Computed values

[HSE06-D3//r2SCAN+rVV10] OH adsorbed on α-cristobalite SiO2(101) with 2.4 OSiMe3 and 2.4 OH per nm², coverage 0.61 per nm², reacted: OH2 (with H from the surface, unbound) (remark: not checked against measurements; one of several forms of this termination; other products may be lower): adsorption energy with surface reaction, referenced to the gas-phase molecule (exothermic negative) = -1.41 eV
[RPBE-D3//r2SCAN+rVV10] Me2AlCl on Si(111) whose top Si atoms each carry one F, coverage 0.87 per nm², reacted: AlC2H6FCl (with F from the surface, on Si) (remark: not checked against measurements; an idealized termination; counts from the monomer, though the vapour can be largely dimers; other products may be lower): adsorption energy with surface reaction, referenced to the gas-phase molecule (exothermic negative) = -0.44 eV